Computed values

underdense amorphous InGaZnO₄ of density 5.24 g/cm³, Ga atom (with a share of the trapped electrons; neighbours O at 1.84, 1.86 and 2.02 Å; nearest metal In at 2.64 Å; 1.48 Å from the defect) at an O vacancy (charge 0; the missing O was bonded to 1 In, 1 Ga and 2 Zn; nearest metals Ga at 1.5 Å, In at 1.9 Å, Zn at 2.4 Å, Zn at 2.5 Å and Zn at 3.6 Å); HSE06 on r2SCAN geometries (remark: such values missed their lab check; a learned potential made the glass); ⁷¹Ga quadrupolar coupling constant C_Q 24.9 MHz; η_Q 0.45
MFM capacitor at V = 0 (film: Pca21 Hf₀.₅Zr₀.₅O₂ (001), both electrodes: Pt (110)), 8 cation planes thick, ordered alloy, fcc Pt strained to fit the film, abrupt single-domain model, polarization counted from cubic fluorite, polarized from bottom to top, with one O moved from the film's outermost layer into the electrode at the top interface, one per 79 Å², neutral cell; PBEsol with a finer k-mesh on r2SCAN+rVV10 geometries (remark: not checked against measurements; the electrode is strained by up to 5.7%; an electrode reconstructed; the defect is spread over several sites; includes a change in the film far from the defect; includes the electrode's rearranging; an unfinished lab check has two electrodes in the wrong order); energy to remove that O from the film and insert it into the electrode 2.95 eV
surface reaction ScI₃* + AlI₂* ⟶ AlI₃* + ScI₂* on the Al/Sc-terminated Al₃Sc(111) slab; r2SCAN+rVV10//rev-vdW-DF2 (remark: the same calculation in rev-vdW-DF2 missed its lab check; the barrier may be too low, as DFT didn't follow the whole path; a lower minimum lies just before the saddle; the top lies below the separated reactants or products); E_act vs. separately adsorbed reactants 0.45 eV
Si(100)-(2×1), with one OH and one H on each dimer, and every OH on the same side of the row, F atom (in F4S, which has no bond to the surface; bonded to S; one of 2 alike) of reacted SF6 (split into F4S (with no bond to the surface) and 2 × F (on Si)), coverage 0.85 per nm²; r2SCAN+rVV10 (remark: other products may be lower); F–S bond length 1.56 angstrom; height relative to the topmost heavy atom of the surface before adsorption 2.5 angstrom
amorphous SiO₂ film surface with an areal OH density of 4.1/nm², ethanethiol adsorbed, 1.45 nm² cell; transition-state theory on HSE06-D3(BJ)//r2SCAN+rVV10 (remark: not checked against measurements; one patch of a glass that a learned potential made; the slab has a lower form); Arrhenius E_des for intact molecular desorption at 250 °C 0.79 eV; base-10 logarithm of the rate constant for desorption of the intact molecule in s⁻¹ at 150 °C 6.6; base-10 logarithm of the rate constant for desorption of the intact molecule in s⁻¹ at 250 °C 8.5; base-10 logarithm of the rate constant for desorption of the intact molecule in s⁻¹ at 350 °C 9.7; base-10 logarithm of the rate constant for desorption of the intact molecule in s⁻¹ at 450 °C 10.5
Ga-Zn-O in the amorphous phase (Ga:Zn at. ratio 1:1), Zn atom (bonded to 4 O at 1.87 to 2.07 Å), defect-free, quenched sample 2; r2SCAN with semicore states (remark: such values missed their lab check; a learned potential made the glass); ⁶⁷Zn C_Q -24.0 MHz
BaCu2P4 (Fddd), r2SCAN structure, axes a < b < c; HSE06 + Boltzmann transport with a constant mean free path (remark: the same calculation in r2SCAN missed its lab check; its Fermi surface is small, so slight doping could change this greatly); low-field Hall coefficient R_0 for H ∥ a at T = 295 K -72.2 ×10⁻¹⁰ m³/C; ordinary low-field Hall coefficient R_H for B ∥ b at 295 K (negative for electrons) 103 ×10⁻¹⁰ m³/C; low-field ordinary Hall coefficient R_H at 295 K for B ∥ c -29.0 ×10⁻¹⁰ m³/C; ordinary R_H at 295 K (low-field limit, directional average, negative if electron-like) 0.635 ×10⁻¹⁰ m³/C
acetylacetone (enol) adsorbed on hydroxylated bixbyite In2O3(111), with 3.4 bridging OH per nm², coverage 0.56 per nm², intact; r2SCAN+rVV10 (remark: at best metastable, as a reacted form is lower in r2SCAN+rVV10; a bond of the surface opens); E_def(surface) 1.54 eV; distortion energy of the adsorbate, E_dist,ads 2.16 eV; interaction energy (E_int) of the distorted fragments, adsorbate and surface -5.02 eV; nonlocal vdW term of the adsorption energy -0.61 eV
amorphous Si3N4 with 4.3 NH2 and 4.3 NH per nm², reaction [C6H3N3]H* + RuO4 → [C6H3N3]ORuO2(OH)* at a full inhibitor layer of benzotriazole (bound by benzotriazole + NH2* → C6H4N3* + NH3; 3.4 per nm²), 1.16 nm² cell; optB88-vdW//r2SCAN+rVV10 (remark: not checked against measurements; its edge-sharing tetrahedra may be unusually reactive; one patch of a glass that a learned potential made; the slab has a lower form); transition-state energy relative to the separated reactants 0.20 eV; reaction barrier from the adsorbed state 0.99 eV; reaction energy to the adsorbed products, relative to the separated reactants -1.34 eV
amorphous Ga2O3, O atom (bonded to 3 Ga; 2.93 Å from the defect) at interstitial H (charge +1; as a hydroxyl; nearest metals Ga at 2.3 Å, Ga at 2.6 Å, Ga at 2.7 Å, Ga at 2.8 Å and Ga at 2.9 Å); LAK on r2SCAN geometries (remark: such values missed their lab check; a learned potential made the glass; includes a lasting rearrangement of the glass; the sign means little, as η is near 1); ¹⁷O QCC (C_Q) -4.83 MHz
inward diffusion of N at the Ru(0001) surface, the most weakly bound atom of an adsorbed layer of 10.5 N atoms/nm² (6 per cell), with the others left on the surface, from its most stable site on the surface to that up to 2.15 Å deep; RPBE + harmonic transition-state theory on rescaled rev-vdW-DF2 geometries and vibrations (remark: not checked against measurements; metastable, as a structure with two adatoms bonded lies lower); decadic logarithm of the 200 °C rate coefficient in s⁻¹ -5.7; decadic logarithm of the 300 °C rate coefficient in s⁻¹ -2.4; decadic logarithm of the 400 °C rate coefficient in s⁻¹ -0.1
one Co atom on free-standing graphene with a four-atom hole (one C and its three neighbours), where it lands; r2SCAN+rVV10 (remark: this method missed its lab check); distance from the sheet's mid-plane 0.00 angstrom
dissociative attachment process e + NFBr₂ → Br⁻ + NFBr in the gas phase; PBE0-D3(BJ)//ωB97X-D3(BJ) (remark: not checked against measurements); 0 K thermochemical threshold energy -2.21 eV
Cu (111), bare, reaction AlEt3 → C6H14Al* + H* (by C-H scission; AlEt3 = triethylaluminium), 0.88 nm² cell; r2SCAN+rVV10 (remark: crowded by its periodic images); atoms-in-molecules (AIM) charge of the reacting Cu atom at the transition state 0.18 e; atoms-in-molecules (AIM) charge of the reacting C atom at the transition state -0.79 e; atoms-in-molecules (AIM) charge of the reacting H atom at the transition state -0.26 e
amorphous phase of In-Ga-Zn-O with 1:2:1 cation stoichiometry, O atom (bonded to 3 Ga; 3.28 Å from the defect) at interstitial H (charge -1; as H on metal; nearest metals Zn at 1.8 Å, In at 1.9 Å, Zn at 2.8 Å, Ga at 3.0 Å and Zn at 3.2 Å); r²SCAN (remark: such values missed their lab check; a learned potential made the glass; usually not the lowest form at this charge; includes a lasting rearrangement of the glass); ¹⁷O QCC (C_Q) 5.25 MHz; η_Q 0.25
W (110), bare, MoCl5 adsorbed on a full inhibitor layer of isopropanol (bound by iPrOH → C3H7O* + ½ H2; 4.0 per nm²), less one molecule per cell,, 1.48 nm² cell, gas at 10 Pa; transition-state theory on optB88-vdW//r2SCAN+rVV10 (remark: not checked against measurements; its electronic state is in doubt; with estimated vibrations); log10 of the equilibrium site occupancy (fraction of sites) by the intact molecule at 400 °C, neglecting reactions 0.0
(111) surface of iridium with 25% of its fcc hollows occupied by oxygen in a 2×2 superstructure, C atom (bonded to 3 H and C; 1.8 Å above the adsorbate-free surface's top heavy atom) of intact adsorbed C2H6, coverage 0.98 per nm²; PBEsol ΔSCF on r2SCAN+rVV10 geometries (remark: not checked against measurements); C 1s binding energy shift with respect to C bound to 3 H and another C in gaseous C₂H₆ (adsorbate-free surface's work function added) -1.56 eV
added potassium atom in amorphous SiOₓ at x = 1.5, Fermi level at mid-gap; r²SCAN (remark: not checked against measurements; the glass is a bond-switching model); energetically favoured charge state 1 e
reaction Zr(N(CH3)2)2(Cp)* → Zr(N(CH3)2)2* + (Cp)* on Si-terminated ZrSi2(021) (axes c < a < b); optB88-vdW//rev-vdW-DF2 (remark: the same calculation in rev-vdW-DF2 missed its lab check; the saddle has no imaginary mode on a rigid slab; the barrier may be far too high, as the path may not begin at the reactant's lowest pose; DFT didn't follow the whole path); activation energy from the adsorbed reactant 1.87 eV
an adatom of Si on free-standing monolayer 2H-WSe2; r2SCAN+rVV10 with spin–orbit coupling (remark: such values missed their lab check); acceptor level (0/-1) above E_v 1.76 eV; acceptor level (0/-1) below E_c -0.35 eV; position of the 0/-1 defect transition level relative to E_vac -3.33 eV
Sc-doped wurtzite GaN with Sc on 37.5% of cation sites, stress-free, one quasi-random Ga30Sc18N48 cell, lowest unconstrained path found for polarization reversal in 48 formula units; HSE06 on r2SCAN+rVV10 geometries (remark: not checked against measurements); ferroelectric switching barrier 71.9 meV per formula unit
SiCl₄* dissociation to SiCl₃* + Cl* at the (111) surface of rhodium; rev-vdW-DF2 (remark: not checked against measurements); reaction energy with each species adsorbed separately -1.85 eV
sulfur adatom on molybdenum (110); GGA-PBEsol (remark: the same calculation in r2SCAN+rVV10 missed its lab check on barriers); lowest hopping diffusion barrier 0.688 eV
isolated neutral C–Ar atom pair, lowest electronic state found; scalar-relativistic r2SCAN; E_HOMO at R = 1.4 Å -4.92 eV; E_HOMO at R = 1.5 Å -5.02 eV; E_HOMO at R = 1.6 Å -5.13 eV; E_HOMO at R = 1.8 Å -5.38 eV; E_HOMO at R = 2 Å -5.64 eV; E_HOMO at R = 2.2 Å -5.88 eV
amorphous HfO₂ film surface with an areal OH density of 6.7/nm², reaction O-H* + Hf(MeCp)2Me(OMe) → O-Hf(MeCp)2Me* + MeOH (Hf(MeCp)2Me(OMe) = methoxo(methyl)bis(methylcyclopentadienyl)hafnium) at a full inhibitor layer of acetic acid (bound by AcOH + OH* → C2H3O2* + H2O; 6.7 per nm²), less one molecule per cell,, 1.19 nm² cell; r2SCAN+rVV10 (remark: a surface atom is drawn up, over an unknown barrier; an unconfirmed saddle; one patch of a glass that a learned potential made); atoms-in-molecules (AIM) charge of the reacting H atom at the transition state 0.62 e; atoms-in-molecules (AIM) charge of the reacting Hf atom at the transition state 2.30 e
layered-hexagonal AlN with zero layer buckling imposed, clamped to the wurtzite phase's (0001) plane at +3% biaxial strain; HSE06 on r2SCAN+rVV10 geometries (remark: not checked against measurements); film energy relative to the wurtzite-type film 211.9 meV per formula unit
ordered Hf₀.₅Zr₀.₅O₂ (Pc), pair made of F replacing O and interstitial H, an ordered alloy, in its lowest form at each charge; r²SCAN (remark: the pair may not be bound; not checked against measurements); relaxation volume in charge state +2 with the Fermi level at the valence band maximum 2.8 Å3; Ω_rel for q = +2 with E_F at the conduction-band minimum 7.0 Å3; change in formation energy per unit tensile biaxial strain in the (001) plane for charge state +2 with the Fermi level at the valence band maximum -53 meV/%; strain derivative of the defect formation energy under uniaxial tension along [100], charge state +2, Fermi level at the VBM -60 meV/%
amorphous Ga-Zn oxide (Ga:Zn = 1:2), Zn atom (neighbours O at 1.98, 2.03, 2.05, 2.12 and 2.27 Å; H at 1.72 Å; nearest metal Zn at 2.73 Å; 1.72 Å from the defect) at interstitial H (charge 0; as H on metal; nearest metals Zn at 1.7 Å, Ga at 1.9 Å, Ga at 2.7 Å, Zn at 2.9 Å and Ga at 2.9 Å); LAK on r2SCAN geometries (remark: a learned potential made the glass; the structure isn't a minimum in HSE06; the isotropic part lacks core polarization; this form is never the stable one in HSE06); A_iso(⁶⁷Zn) -37.5 MHz; ⁶⁷Zn hyperfine tensor eigenvalue closest to zero -20.1 MHz; ⁶⁷Zn HFC tensor principal value of intermediate magnitude -40.3 MHz; largest-magnitude principal value of the ⁶⁷Zn hyperfine tensor -52.2 MHz
dissociative electron ionisation of an isolated SrI molecule (products: Sr, I⁺, 2 e⁻); ωB97M-V//ωB97X-D3(BJ) (remark: not checked against measurements; the neutral has a lower form); 0 K thermochemical threshold energy 13.02 eV
gas-phase reaction RuCpEt(CO)2 + H2 → RuCpH(CO)2 + C2H6; r2SCAN-D4//PBE0-D3(BJ) (remark: not checked against measurements); molar enthalpy of reaction, Δ_rH_m, at 298 K -76.8 kJ mol⁻¹
BSG oxide with a 4:15 B-to-Si atomic ratio (simulation cell Si₃₀B₈O₇₂), one Ar atom; r2SCAN on r2SCAN+rVV10 geometries (remark: not checked against measurements; the glass is a bond-switching model); median percolation barrier for permeation through 5 glass cells, each measured from the free gas 1.12 eV; diffusion energy barrier ΔE_diff (top of the easiest pathway through the glass, with the lowest-energy site as zero), median value for 5 cells 1.19 eV
O interstitial in a monoclinic HfO₂(010) stack sandwiched between TiN(001) electrodes, with 3.7 more O atoms per nm², 1.7 Å from the electrode's outer plane at interface 1, 9.4×10¹³ per cm²; r²SCAN (remark: one site in one model; not checked against measurements); defect formation energy at the electrode Fermi level, referenced to O₂ molecules -2.32 eV